A neutral Ga self-interstitial (Ga$_{i}$) in tetragonal Al$_2$Ga$_3$N$_2$P$_3$ (#119) (50-atom cell) was studied in hybrid DFT (HSE06), where its theoretical largest gap near E$_F$ equals 0.642 eV and its theoretical occupied-unoccupied gap equals 0.000 eV.